{"compound": "Al3As2Sb", "space_group": "P31m", "method": "PBEsol", "elastic stiffness coefficient c13 [GPa]": 32.80, "elastic stiffness coefficient c33 [GPa]": 133.2, "elastic stiffness coefficient c44 [GPa]": 27.28, "polycrystalline Poisson's ratio ν (Hill average)": 0.277, "estimated Vickers hardness (empirical correlation) [GPa]": 5.105, "polycrystalline longitudinal sound velocity [km s⁻¹]": 5.294}
{"compound": "ZrPtRuZn", "space_group": "F-43m", "method": "HSEsol", "lowest optical phonon frequency at Γ (imaginary shown as negative) [cm^-1]": 167.3}
{"compound": "HfSnS4", "space_group": "I-4", "method": "PBEsol", "hole effective mass (harmonic mean over directions) [m0]": 1.011, "isotropic shear modulus μ (Hill approximation) [GPa]": 6.45, "VRH Young's modulus [GPa]": 16.16, "elastic stiffness coefficient c11 [GPa]": 17.01, "elastic stiffness coefficient c12 [GPa]": 2.55}
{"compound": "Li3Lu2ScSe6", "space_group": "P-31m", "method": "HSE06", "calculated smallest direct gap [eV]": 3.168}
{"compound": "Ta2TiSi2C5", "space_group": "P3m1", "method": "HSE06", "remark": "without LO-TO splitting", "highest Γ-point phonon frequency [cm^-1]": 795}
{"compound": "In2Ga2S3Te", "space_group": "Cm", "method": "PBE0", "calculated E_gap [eV]": 2.20}
{"compound": "AgNaSn2Br6", "space_group": "R3", "method": "SevenNet-0 (machine-learned potential)", "lowest optical phonon frequency at Γ (imaginary shown as negative) [cm^-1]": 10.41}
{"compound": "Ag2InAlS2Se2", "space_group": "P1", "method": "PBEsol", "lowest optical phonon frequency at Γ (imaginary shown as negative) [cm^-1]": 28.31}
{"compound": "Li7TaO6", "space_group": "R3", "method": "QSGW", "calculated E_gap [eV]": 8.17}
{"compound": "SrPbCu2O2S2", "space_group": "P3m1", "method": "LDA", "density of states within about 0.2 eV of the Fermi energy [states/eV per atom]": 0.754}
{"compound": "K5AgO2Po", "space_group": "P4/mmm", "method": "PET-MAD-S 1.6 (machine-learned potential)", "lowest optical phonon frequency at Γ (imaginary shown as negative) [cm^-1]": 53.38}
{"compound": "AlB2N2P", "space_group": "I-4m2", "system": "-1.5% uniaxial strain along [001]", "method": "PBEsol on HSE06 bands+SOC", "isotropic average of the electron mobility at T = 300 K [cm² V⁻¹ s⁻¹]": 398.2, "longitudinal electron mobility (parallel to stress, 300 K) [cm² V⁻¹ s⁻¹]": 153.2, "mean transverse electron mobility (⊥ to the loading axis, 300 K) [cm² V⁻¹ s⁻¹]": 520.8, "orientation-averaged mobility of holes at 300 K [cm² V⁻¹ s⁻¹]": 151.6, "longitudinal hole mobility μh (along the stress, T = 300 K) [cm² V⁻¹ s⁻¹]": 85.50, "average hole mobility perpendicular to the stress at 300 K [cm² V⁻¹ s⁻¹]": 184.6}
{"compound": "BaMg3", "space_group": "Pmmm", "method": "PBEsol", "density of states within about 0.2 eV of the Fermi energy [states/eV per atom]": 0.790, "unscreened plasma energy averaged over polarisation directions [eV]": 4.760, "ρ × λ (directional average) [10⁻¹⁶ Ω m²]": 14.09}
{"compound": "CaHgI2", "space_group": "R-3m", "system": "ε_biax = +3% in the (11-20) plane", "method": "r²SCAN0", "calculated E_gap [eV]": 5.17}
{"compound": "MnWO4", "space_group": "P-1", "method": "r2SCAN", "remark": "not the ground state; doubtful: two programs disagree under PBEsol", "lattice constant a [Å]": 4.787}
{"compound": "ordered Mo0.25W0.75O3", "space_group": "P4", "method": "r²SCAN+rVV10", "remark": "doubtful", "hole effective mass (harmonic mean over directions) [m0]": 1.588}
{"compound": "InGaPAs", "space_group": "P3m1", "system": "ε_biax = +1.6% in the (10-10) plane", "method": "GFN1-xTB (tight binding)", "mean atomic volume [Å³/atom]": 24.9}
{"compound": "ordered Cd0.5Hg0.5S", "space_group": "P-4m2", "method": "HSE06", "remark": "without LO-TO splitting", "highest Γ-point phonon frequency [cm^-1]": 284}
{"compound": "ordered Mo0.75W0.25S3", "space_group": "P4", "method": "HSE06+D3", "remark": "doubtful: the cell and its end members may not have kept one structure", "ΔE_mix vs. P4/ncc WS3 and P4/ncc MoS3 [meV/atom]": -1.267}
{"compound": "rocksalt MgSe", "space_group": "Fm-3m", "method": "r2SCAN", "remark": "without LO-TO splitting", "highest Γ-point phonon frequency [cm^-1]": 183}
{"compound": "TiSe", "space_group": "P63/mmc", "method": "PBEsol", "lattice constant a [Å]": 3.357, "lattice parameter c [Å]": 6.755, "ρ [g/cm3]": 6.388, "average distance from each atom to its closest neighbor [Å]": 2.571, "measured": "a = 3.56, c = 6.22 Å (NiAs type (B8))"}
{"compound": "BaCaTe2", "space_group": "P4/mmm", "method": "PBEsol", "average high-frequency dielectric constant": 6.630, "direction-averaged n(0)": 2.575}
{"compound": "CsRb2WO3F3", "space_group": "R3", "method": "r2SCAN", "mean atomic volume [Å³/atom]": 19.7}
{"compound": "LaAgCdSb2", "space_group": "P3m1", "system": "at 2 GPa", "method": "PET-OMat-S+D3(BJ) (machine-learned potential)", "remark": "without LO-TO splitting", "highest Γ-point phonon frequency [cm^-1]": 154}
{"compound": "HfSi", "space_group": "F-43m", "method": "PBEsol", "formation energy [eV atom⁻¹]": 0.60, "measured": "HfSi (Pnma): formation enthalpy = -142 kJ/mol (298 K)"}
{"compound": "La3Au3SbP2H3", "space_group": "R3", "method": "r²SCAN0", "calculated E_gap [eV]": 1.37}
{"compound": "Au2B2STe2Se", "space_group": "C2", "method": "r2SCAN", "remark": "without LO-TO splitting", "highest Γ-point phonon frequency [cm^-1]": 613}
{"compound": "Ba3Zn2", "space_group": "P-3m1", "method": "PET-OMAD-S (machine-learned potential)", "elastic stiffness coefficient c44 [GPa]": 10.29, "polycrystalline Poisson's ratio ν (Hill average)": 0.263, "polycrystalline longitudinal sound velocity [km s⁻¹]": 2.441, "shear sound speed (polycrystalline) [km s⁻¹]": 1.385, "Debye characteristic temperature from elastic data [K]": 135.9}
{"compound": "MgIn2Se2Te2", "space_group": "P1", "method": "PBEsol", "B0 [GPa]": 26}
{"compound": "Mn3Te4", "space_group": "R-3m", "method": "PBEsol+DMFT", "max. long-lived d moment (PM state) [μB]": 4.087, "largest instantaneous d-shell moment m_inst [μB]": 4.161}
{"compound": "InGaS2Te", "space_group": "Cc", "method": "r2SCAN", "average high-frequency dielectric constant": 5.639, "direction-averaged n(0)": 2.375}
{"compound": "Sr4Au2AsP", "space_group": "P2/m", "method": "PBEsol", "B0 [GPa]": 34}